Calculated properties

1. Au at the (530)[001] Σ17 symmetric tilt GB in bcc Mo, one solute atom per 0.87 nm²: r²SCAN (remark: only its sign was checked against measurements) Rice-Wang change in the work of separation per solute atom (negative if embrittling) (solute at its most stable site on either fracture surface) -1.36 eV, change in the work of separation per area (solute at its most stable site on either fracture surface) -0.25 J/m²
2. Bi in the fcc-Cu Σ9(111)/(-1-15)[1-10] asymmetric tilt GB, one solute atom per 1.00 nm²: PBEsol (remark: only its sign in r2SCAN was checked against measurements) Rice-Wang change in the work of separation per solute atom (negative if embrittling) (solute at its most stable site on either fracture surface) -1.92 eV
3. C-doped Σ3 (112)[1-10] symmetric tilt grain boundary in bcc W, one solute atom per 0.74 nm²: RPBE (remark: only its sign in r2SCAN was checked against measurements) Rice-Wang change in the work of separation per solute atom (negative if embrittling) (solute at its most stable site on either fracture surface) -0.34 eV